Within Meep, on r2SCAN, La₂Cu₂Sn (Cmmm) is found to have a wire-grid polarizer extinction ratio at 365 nm of 24.0 dB and a 365 nm transmittance as a wire-grid polarizer of 65 %.
Ba₆IrO₂ (C2/c) was studied in Meep, on r2SCAN, where its wire-grid polarizer extinction ratio at 365 nm equals 9.0 dB and its 365 nm transmittance as a wire-grid polarizer equals 58 %.
Within Meep, on r2SCAN, Sc2Mg3Ag3 (P4/mmm) is found to have a wire-grid polarizer extinction ratio at 365 nm of 20.3 dB and a 365 nm transmittance as a wire-grid polarizer of 64 %.
Within Meep, on r2SCAN, Fe2Ga3 (P-3m1) is found to have a wire-grid polarizer extinction ratio at 365 nm of 30.3 dB and a 365 nm transmittance as a wire-grid polarizer of 65 %.
Within Meep, on r2SCAN, MnCo₅Al₄ (R3̄m) is found to have a wire-grid polarizer extinction ratio at 365 nm of 29.0 dB and a 365 nm transmittance as a wire-grid polarizer of 65 %.
SrCu₃As₂ (C2/m) was studied in Meep, on r2SCAN, where its wire-grid polarizer extinction ratio at 365 nm equals 24.9 dB and its 365 nm transmittance as a wire-grid polarizer equals 65 %.
Nd₃Pd₆Sb₅ (Pmmn) was studied in Meep, on r2SCAN, where its wire-grid polarizer extinction ratio at 365 nm equals 24.8 dB and its 365 nm transmittance as a wire-grid polarizer equals 65 %.
ordered BiTe₀.₅S₂.₅ (Cmcm) was studied in Meep, on r2SCAN+D4 with the gap of HSE06, where its wire-grid polarizer extinction ratio at 365 nm equals 31.4 dB and its 365 nm transmittance as a wire-grid polarizer equals 65 %.
Within Meep, on r2SCAN, NdPtGe (I41md) is found to have a wire-grid polarizer extinction ratio at 365 nm of 22.3 dB and a 365 nm transmittance as a wire-grid polarizer of 67 %.
FeCo₅Ga₂ (I4/mmm) was studied in Meep, on r2SCAN, where its wire-grid polarizer extinction ratio at 365 nm equals 24.1 dB and its 365 nm transmittance as a wire-grid polarizer equals 65 %.
LiSc₄Se₅S (C2/m) was studied in Meep, on r2SCAN, where its wire-grid polarizer extinction ratio at 365 nm equals 22.8 dB and its 365 nm transmittance as a wire-grid polarizer equals 68 %.
Within Meep, on r2SCAN with the gap of HSE06, dolomite-type MnSn(BO₃)₂ is found to have a wire-grid polarizer extinction ratio at 365 nm of 0.0 dB and a 365 nm transmittance as a wire-grid polarizer of 96 %.
half-Heusler yttrium platinum bismuthide was studied in Meep, on r2SCAN, where its wire-grid polarizer extinction ratio at 365 nm equals 21.3 dB and its 365 nm transmittance as a wire-grid polarizer equals 66 %.
Tm₂Te₅ (Cmcm) was studied in Meep, on r2SCAN, where its wire-grid polarizer extinction ratio at 365 nm equals 26.5 dB and its 365 nm transmittance as a wire-grid polarizer equals 66 %.
Within Meep, on r2SCAN+U with the gap of HSE06, manganese tungstate (P2/c) is found to have a wire-grid polarizer extinction ratio at 365 nm of 2.0 dB and a 365 nm transmittance as a wire-grid polarizer of 93 %.
Within Meep, on r2SCAN, Mn₄Co₅Ga (P4/mmm) is found to have a wire-grid polarizer extinction ratio at 365 nm of 36.8 dB and a 365 nm transmittance as a wire-grid polarizer of 67 %.
Sc₄SiN₃ (P6₃/mmc) was studied in Meep, on r2SCAN, where its wire-grid polarizer extinction ratio at 365 nm equals 16.3 dB and its 365 nm transmittance as a wire-grid polarizer equals 67 %.
FeCo₃Al₂ (P3̄m1) was studied in Meep, on r2SCAN, where its wire-grid polarizer extinction ratio at 365 nm equals 27.8 dB and its 365 nm transmittance as a wire-grid polarizer equals 66 %.
MnIr₂Al₄ (R3̄m) was studied in Meep, on r2SCAN, where its wire-grid polarizer extinction ratio at 365 nm equals 19.5 dB and its 365 nm transmittance as a wire-grid polarizer equals 65 %.
Within Meep, on r2SCAN+rVV10, spinel tricobalt tetraselenide (Fd3̄m) (gap: own, wavelength: 365, period: 100, width: 30, height: 150) is found to have a wire-grid polarizer extinction ratio at 365 nm of 26.0 dB and a 365 nm transmittance as a wire-grid polarizer of 66 %.
Zr₈C₄N₃ (C2/m) was studied in Meep, on r2SCAN, where its wire-grid polarizer extinction ratio at 365 nm equals 19.2 dB and its 365 nm transmittance as a wire-grid polarizer equals 67 %.
Na₂MnO₃ (C2/m) was studied in Meep, on r2SCAN+U with the gap of HSE06, where its wire-grid polarizer extinction ratio at 365 nm equals 0.3 dB and its 365 nm transmittance as a wire-grid polarizer equals 96 %.
Within an index that was given by hand, W₃Si₄ (I4/mmm) (gap: HSE06, wavelength: 365, period: 100, width: 30, height: 150) (remark: with an index that was given by hand) is found to have a wire-grid polarizer extinction ratio at 365 nm of 40.5 dB, a 365 nm transmittance as a wire-grid polarizer of 62 %, a real part of the film's complex refractive index at 365 nm of 3.38 and an imaginary part of the film's refractive index at 365 nm of 2.54.
Within Meep, on r2SCAN, Fe₃Ge₂ (P6̄m2) is found to have a wire-grid polarizer extinction ratio at 365 nm of 24.0 dB and a 365 nm transmittance as a wire-grid polarizer of 65 %.
Within Meep, on r2SCAN, Pr₅GeSi₂ (I4/mcm) is found to have a wire-grid polarizer extinction ratio at 365 nm of 27.4 dB and a 365 nm transmittance as a wire-grid polarizer of 65 %.
Y5Ga2Sb2 (Cmce) was studied in Meep, on r2SCAN+rVV10, where its wire-grid polarizer extinction ratio at 365 nm equals 22.3 dB and its 365 nm transmittance as a wire-grid polarizer equals 67 %.
ZrCrAs₂ (P6₃mc) was studied in Meep, on r2SCAN, where its wire-grid polarizer extinction ratio at 365 nm equals 32.0 dB and its 365 nm transmittance as a wire-grid polarizer equals 65 %.
Within Meep, on r2SCAN, HoZrCo₄ (F4̄3m) is found to have a wire-grid polarizer extinction ratio at 365 nm of 31.7 dB and a 365 nm transmittance as a wire-grid polarizer of 70 %.
Ti₃NbMn₃ (P6̄m2) was studied in Meep, on r2SCAN, where its wire-grid polarizer extinction ratio at 365 nm equals 32.5 dB and its 365 nm transmittance as a wire-grid polarizer equals 66 %.
Within Meep, on PBEsol, HfAu (P4/nmm) (gap: HSE06, wavelength: 365, period: 100, width: 30, height: 150) is found to have a wire-grid polarizer extinction ratio at 365 nm of 30.1 dB and a 365 nm transmittance as a wire-grid polarizer of 67 %.
Within Meep, on r2SCAN+rVV10, SrZnSb₂ (P4/nmm) is found to have a wire-grid polarizer extinction ratio at 365 nm of 35.4 dB and a 365 nm transmittance as a wire-grid polarizer of 64 %.
Pr₂Zn₇Al (P4̄m2) (gap: HSE06, wavelength: 365, period: 100, width: 30, height: 150) was studied in Meep, on PBEsol, where its wire-grid polarizer extinction ratio at 365 nm equals 33.4 dB and its 365 nm transmittance as a wire-grid polarizer equals 66 %.